DFT results

[r2SCAN+rVV10] C₁₈H₁₄N₄ [P1̄, No. 2]: electrons per atom (filled shells, C 2p) = 2.7, band centre from the valence band top (filled shells, C 2p) = -5.16 eV, electrons per atom (filled shells, H 1s) = 0.7, band centre from the valence band top (filled shells, H 1s) = -5.94 eV, electrons per atom (filled shells, N 2p) = 3.5, band centre from the valence band top (filled shells, N 2p) = -3.87 eV